an extra Ag atom in hydrogenated amorphous silicon nitride (SiN:H) with 20% H, charge +1, mean over cells / r²SCAN (remark: the glass is a bond-switching model; the guest binds to a flaw of the glass in some cells) / Bader charge of Ag at the start of migration: 0.56 e / total spin magnetic moment at the initial NEB endpoint: 0.0 μ_B / shortest interatomic distance to Ag in the initial state of migration: 2.07 Å / elastic strain energy of the glass network at the start of migration: 0.35 eV